Computed values

At the r²SCAN level, substitutional Te on the Br site in Sr2CuO2Br (R-3m, rhombohedral) (sublattice concentration 1/4) shows a total magnetization of the cell of 1 Bohr magnetons and a maximum spin magnetic moment on a single atom of 0.234 Bohr magnetons.